| Compound | Space group | Method | Result | lab value |
|---|---|---|---|---|
| Cs2KLuSb2 | Ibam | r2SCAN+rVV10 shifted to the HSE06 gap | refractive index at 589 nm (along a) 2.81; refractive index at 589 nm (along b) 3.04; refractive index at 589 nm (along c) 3.18 | - |
| I3NaSr | P-6 | r2SCAN shifted to the HSE06 gap with spin–orbit coupling | refractive index at 589 nm (across c) 1.85; refractive index at 589 nm (along c) 1.93 | - |
| KN2Np | C2/m | r2SCAN shifted to the HSE06 gap | refractive index at 589 nm (at 31° from c) 2.03; refractive index at 589 nm (along b) 2.29; refractive index at 589 nm (at 19° from a) 2.73 | - |
| Cs2TlBr5 | Pnma | r2SCAN+rVV10 shifted to the HSE06 gap | refractive index at 589 nm (along a) 2.03; refractive index at 589 nm (along b) 2.15; refractive index at 589 nm (along c) 2.06 | - |
| Na2LaTcN4 | Pmn21 | r2SCAN shifted to the HSE06 gap | refractive index at 589 nm (along a) 2.73; refractive index at 589 nm (along b) 2.45; refractive index at 589 nm (along c) 2.52 | - |
| Ca2IP | R-3m | r2SCAN+rVV10 shifted to the HSE06 gap | refractive index at 589 nm (across c) 2.57; refractive index at 589 nm (along c) 2.52 | - |
| TlBaCeBr6 | P-31c | r2SCAN+U shifted to the HSE06 gap | refractive index at 589 nm (across c) 1.72; refractive index at 589 nm (along c) 1.68 | - |
| BaBr6Cs2Li2 | C2/m | r2SCAN+rVV10 shifted to the HSE06 gap | refractive index at 589 nm (along b) 1.67; refractive index at 589 nm (at 30° from a) 1.67; refractive index at 589 nm (at 56° from c) 1.69 | - |
| KLiO4Y2 | Cmcm | r2SCAN shifted to the HSE06 gap | refractive index at 589 nm (along a) 1.86; refractive index at 589 nm (along b) 1.83; refractive index at 589 nm (along c) 1.84 | - |
| Mg5Si2O8F2 | P21/c | r2SCAN shifted to the HSE06 gap | refractive index at 589 nm (at 26° from c) 1.58; refractive index at 589 nm (at 45° from a) 1.58; refractive index at 589 nm (along b) 1.60 | refractive index 1.615 (chondrodite, at 589 nm, middle principal value) |
| BrClFLa | R3m | r2SCAN+rVV10 shifted to the HSE06 gap | refractive index at 589 nm (across c) 1.86; refractive index at 589 nm (along c) 1.83 | - |
| Li2TcO4 | I-42d | r2SCAN shifted to the HSE06 gap | refractive index at 589 nm (across c) 1.72; refractive index at 589 nm (along c) 1.82 | - |
| Cs4PoSe | P4/mmm | r2SCAN+rVV10 shifted to the HSE06 gap | refractive index at 589 nm (across c) 2.08; refractive index at 589 nm (along c) 2.09 | - |
| O5Pa2 | C2/c | r2SCAN shifted to the HSE06 gap with spin–orbit coupling | refractive index at 589 nm (along c) 1.98; refractive index at 589 nm (along b) 2.04; refractive index at 589 nm (perpendicular to the bc plane) 2.09 | - |
| K2O3SU | Immm | r2SCAN shifted to the HSE06 gap | refractive index at 589 nm (along a) 2.00; refractive index at 589 nm (along b) 2.18; refractive index at 589 nm (along c) 1.89 | - |
| BF6NaSn | P1 | r2SCAN shifted to the HSE06 gap | refractive index at 589 nm (at 51° from c) 1.53; refractive index at 589 nm (at 45° from c) 1.56; refractive index at 589 nm (at 34° from a) 1.57 | - |
| CaMn(PO4)2 | C2/m | r2SCAN+U shifted to the HSE06 gap | refractive index at 589 nm (at 34° from a) 1.95; refractive index at 589 nm (at 5° from b) 2.02; refractive index at 589 nm (at 32° from c) 2.04 | - |
| C6H10N4 | P21/c | r2SCAN+rVV10 shifted to the HSE06 gap | refractive index at 589 nm (at 4° from c) 1.74; refractive index at 589 nm (along b) 1.87; refractive index at 589 nm (nearly perpendicular to the bc plane) 2.17 | - |
| AgBaF4 | I4/mcm | r2SCAN shifted to the HSE06 gap | refractive index at 589 nm (across c) 1.60; refractive index at 589 nm (along c) 1.68 | - |
| SrHfV2O8 | C2/m | r2SCAN shifted to the HSE06 gap | refractive index at 589 nm (nearly perpendicular to the bc plane) 1.96; refractive index at 589 nm (along b) 1.97; refractive index at 589 nm (at 5° from c) 2.03 | - |
| CsCdIrBr6 | P312 | r2SCAN+rVV10 shifted to the HSE06 gap | refractive index at 589 nm (across c) 1.96; refractive index at 589 nm (along c) 1.91 | - |
| Na3CoGa3O8 | R-3m | r2SCAN+U shifted to the HSE06 gap | refractive index at 589 nm (across c) 2.14; refractive index at 589 nm (along c) 1.90 | - |
| Li2SrCrN3 | Pbca | r2SCAN shifted to the HSE06 gap | refractive index at 589 nm (along a) 2.65; refractive index at 589 nm (along b) 2.57; refractive index at 589 nm (along c) 2.58 | - |
| Cl9Nb2S4Tl5 | Immm | r2SCAN+rVV10 shifted to the HSE06 gap | refractive index at 589 nm (along a) 2.34; refractive index at 589 nm (along b) 2.32; refractive index at 589 nm (along c) 2.52 | - |